Within PW6B95-D3(BJ)//ωB97X-D3(BJ), the reactant complex of the gas-phase ligand exchange SiCl2(CH3)2 + Al(CH3)3 → SiCl(CH3)3 + Al(CH3)2Cl (singlet) (remark: not checked against measurements) is found to have an enthalpy minus the summed enthalpies of the isolated reactants, all at 298 K of -31.9 kJ/mol.
Within PBE0-D3(BJ)//ωB97X-D3(BJ), the reactant complex of the gas-phase ligand exchange SiBr4 + Al(C2H5)3 → SiBr3CH2CH3 + Al(C2H5)2Br (singlet) (remark: not checked against measurements) is found to have an enthalpy minus the summed enthalpies of the isolated reactants, all at 298 K of -27.4 kJ/mol.
Within ωB97M-V//ωB97X-D3(BJ), the reactant complex of the gas-phase ligand exchange Ta(CH3)2F3 + Al(CH3)3 → Ta(CH3)3F2 + Al(CH3)2F (singlet) (remark: not checked against measurements) is found to have an enthalpy minus the summed enthalpies of the isolated reactants, all at 298 K of -51.9 kJ/mol.
the reactant complex of the gas-phase protolysis WH(CH3O)Cp2 + CH3OH → W(CH3O)2Cp2 + H2 (singlet) was studied in PBE0-D3(BJ)//ωB97X-D3(BJ) (remark: not checked against measurements), where its enthalpy minus the summed enthalpies of the isolated reactants, all at 298 K equals -44.5 kJ/mol.
the reactant adduct in the vapor-phase ligand-exchange step TaH(CH3)2Cl2 + AlH3 → TaH2(CH3)Cl2 + AlH2(CH3) (singlet) was studied in PBE0-D3(BJ)//ωB97X-D3(BJ) (remark: not checked against measurements), where its enthalpy minus the summed enthalpies of the isolated reactants, all at 298 K equals -117.7 kJ/mol.
the reactant complex of the gas-phase ligand exchange Pt(acac)2 + BCl3 → Pt(acac)Cl + BCl2OC(CH3)(CHC(CH3)(O)) (singlet; acac: acetylacetonate) was studied in PBE0-D3(BJ)//ωB97X-D3(BJ) (remark: not checked against measurements), where its enthalpy minus the summed enthalpies of the isolated reactants, all at 298 K equals -12.8 kJ/mol.
Within PW6B95-D3(BJ)//ωB97X-D3(BJ) (ωB97X-V for some structures), the ReCl5···HN(CH3)2 reactant complex on the gas-phase protonolysis pathway to Re(N(CH3)2)Cl4 + HCl (triplet) (remark: not checked against measurements; strong spin-orbit coupling is left out) is found to have an enthalpy minus the summed enthalpies of the isolated reactants, all at 298 K of -123.8 kJ/mol.
Within r²SCAN-D4//ωB97X-D3(BJ), the post-reaction complex of the ligand exchange NbI5 + Al(C2H5)3 → Nb(C2H5)I4 + Al(C2H5)2I in the gas phase (singlet) (remark: not checked against measurements) is found to have an enthalpy minus the summed enthalpies of the isolated reactants, all at 298 K of -94.5 kJ/mol.
the pre-reactive complex for the protonolysis reaction SiH(CH3)(OH)2 + H2O → SiH(OH)3 + CH4 in the gas phase (singlet) was studied in r²SCAN-D4//ωB97X-D3(BJ) (remark: not checked against measurements), where its enthalpy minus the summed enthalpies of the isolated reactants, all at 298 K equals -27.8 kJ/mol.
Within PW6B95-D3(BJ)//ωB97X-D3(BJ), the pre-reactive complex for the protonolysis reaction SiCl2(OH)2 + H2O → SiCl(OH)3 + HCl in the gas phase (singlet) (remark: not checked against measurements) is found to have an enthalpy minus the summed enthalpies of the isolated reactants, all at 298 K of -27.8 kJ/mol.
an intermediate of the gas-phase ligand exchange Rh(C2H4)2(acac) + GeH4 → RhH(C2H4)2 + GeH3OC(CH3)(CHC(CH3)(O)) (singlet, whose only reacting bonds are the old Rh-O and the new Rh-H; acac: acetylacetonate) was studied in r²SCAN-D4//ωB97X-D3(BJ) (remark: not checked against measurements), where its enthalpy minus the summed enthalpies of the isolated reactants, all at 298 K equals -10.3 kJ/mol.
Within PBE0-D3(BJ)//ωB97X-D3(BJ), an intermediate of the gas-phase ligand exchange HfI4 + Al(C2H5)3 → Hf(C2H5)I3 + Al(C2H5)2I (singlet, with both the old and the new bonds) (remark: not checked against measurements) is found to have an enthalpy minus the summed enthalpies of the isolated reactants, all at 298 K of -87.8 kJ/mol.
Within PW6B95-D3(BJ)//ωB97X-D3(BJ), an intermediate of the gas-phase addition Ta((CH3)3CN)(N(CH3)2)3 + BCl3 → Ta(BCl2NC(CH3)3)(N(CH3)2)3Cl (singlet, with both the old and the new bonds) (remark: not checked against measurements) is found to have an enthalpy minus the summed enthalpies of the isolated reactants, all at 298 K of -151.4 kJ/mol.
Within PBE0-D3(BJ)//ωB97X-D3(BJ), the product complex of the gas-phase ligand exchange IrF6 + Ga(CH3)3 → Ir(CH3)F5 + Ga(CH3)2F (quartet) (remark: not checked against measurements; strong spin-orbit coupling is left out) is found to have an enthalpy minus the summed enthalpies of the isolated reactants, all at 298 K of -311.0 kJ/mol.
Within PBE0-D3(BJ)//ωB97X-D3(BJ), the reactant-side complex (gas-phase oxidative addition, Mo(CO)5 + HBr → MoHBr(CO)5) (singlet) (remark: not checked against measurements) is found to have an enthalpy minus the summed enthalpies of the isolated reactants, all at 298 K of -61.6 kJ/mol.
Within ωB97M-V//ωB97X-D3(BJ), the reactant complex of the gas-phase oxidative addition Ru(acac)2(CO) + SiH2Cl2 → RuH(SiHCl2)(acac)2(CO) (singlet; acac: acetylacetonate) (remark: not checked against measurements) is found to have an enthalpy minus the summed enthalpies of the isolated reactants, all at 298 K of -56.5 kJ/mol.
Within PW6B95-D3(BJ)//ωB97X-D3(BJ), an intermediate in the gas-phase ligand metathesis SnCl2 + SiF4 → SnClF + SiClF3 (singlet, with both the old and the new bonds) (remark: not checked against measurements) is found to have an enthalpy minus the summed enthalpies of the isolated reactants, all at 298 K of 48.2 kJ/mol.
the reactant complex of the gas-phase protolysis Pt(CH3)2(cod) + HBr → Pt(CH3)(cod)Br + CH4 (singlet; cod: 1,5-cyclooctadiene) was studied in PBE0-D3(BJ)//ωB97X-D3(BJ) (remark: not checked against measurements), where its enthalpy minus the summed enthalpies of the isolated reactants, all at 298 K equals -36.4 kJ/mol.
the product complex of the gas-phase ligand exchange ReCl5 + SiH2Cl2 → ReHCl4 + SiHCl3 (triplet) was studied in PBE0-D3(BJ)//ωB97X-D3(BJ) (remark: not checked against measurements; strong spin-orbit coupling is left out), where its enthalpy minus the summed enthalpies of the isolated reactants, all at 298 K equals -40.9 kJ/mol.
Within ωB97M-V//ωB97X-D3(BJ), the reactant complex of the gas-phase oxidative addition Rh(EtCp) + CH3OH → RhH(CH3O)(EtCp) (triplet) (remark: not checked against measurements) is found to have an enthalpy minus the summed enthalpies of the isolated reactants, all at 298 K of -65.7 kJ/mol.
an intermediate in the gas-phase ligand metathesis WBr5 + Al(CH3)2Cl → WBr4Cl + Al(CH3)2Br (doublet, with both the old and the new bonds) was studied in PBE0-D3(BJ)//ωB97X-D3(BJ) (remark: not checked against measurements; strong spin-orbit coupling is left out), where its enthalpy minus the summed enthalpies of the isolated reactants, all at 298 K equals -98.4 kJ/mol.
Within PW6B95-D3(BJ)//ωB97X-D3(BJ), the reactant complex of the gas-phase oxygen transfer RuCl2(CO)2 + N2O → RuOCl2(CO)2 + N2 (singlet) (remark: not checked against measurements) is found to have an enthalpy minus the summed enthalpies of the isolated reactants, all at 298 K of -41.8 kJ/mol.
Within ωB97M-V//ωB97X-D3(BJ), the reactant complex of the gas-phase reaction HfCpCl3 + Si(OH)(OSiH3)3 → Hf(OH)Cl3 + Si(OSiH3)3(cyclo[CHCHCHCHCH]) (singlet; second reactant: a molecular model of a lone silanol; surface modeled: silica) (remark: not checked against measurements) is found to have an enthalpy minus the summed enthalpies of the isolated reactants, all at 298 K of -65.2 kJ/mol.
the reactant complex of the gas-phase ligand exchange ZnCl2 + SiH2I2 → ZnClI + SiH2ClI (singlet) was studied in ωB97M-V//ωB97X-D3(BJ) (remark: not checked against measurements), where its enthalpy minus the summed enthalpies of the isolated reactants, all at 298 K equals -28.2 kJ/mol.